Computed values

- L12 AuCu3, under 4 GPa pressure: PBEsol lattice constant a 3.688 Å, density 12.83 g/cm³, mean distance to the nearest neighbour 2.608 Å, shortest distance from Cu to its first shell of neighbours 2.608 Å, longest distance from Cu to its first shell of neighbours 2.608 Å, change in volume -2.188 %; vs experiment: AuCu3 (L1_2, Pm-3m) at ambient pressure: a = 3.75 Å
- tetragonal ZrMnAuIn in P4mm, no. 99: PBE net moment 0.72 μB/atom
- Pb5STe4 in I4/mmm, -1.5% biaxial strain in the (001) plane: PBE hole mass (harmonic mean over directions) 0.133 m_e, energy relative to the unstrained cell 5.587 meV/atom, mean in-plane stress, positive in tension -1.812 GPa
- tetragonal WMoO6 in P4/mmm, no. 123, under 3 GPa pressure: HSE06@PBE calculated band gap 1.79 eV
- TaSSe in P63mc: TPSS calculated band gap 0.00 eV; vs experiment: TaSSe (phase not stated): band gap = 0 eV (a metal, no gap)
- CoZnTe2 in P-4m2, +3% biaxial strain in the (001) plane: PBEsol+U largest spin moment on one atom 2.312 μB
- orthorhombic SnSiO4 in C222_1, no. 20, -1% (001) biaxial strain: PBEsol volume 15.9 Å³/atom
- tetragonal K2HgF4 in I4/mmm, no. 139: LDA hole mass (harmonic mean over directions) 0.784 m_e